Calculated properties

Crystal; Case; Theory; Remark; (+3/-1) charge transition level above the VBM of ZnO [eV]
(V_O + N) complex near the interface of an amorphous Al₂O₃ layer on ZnO(112̄0); 0.5 Å into the ZnO from interface 1; HISS; "one site in one model; includes a wider rearrangement of the stack; the same calculation in HSE06 missed its lab check"; 1.69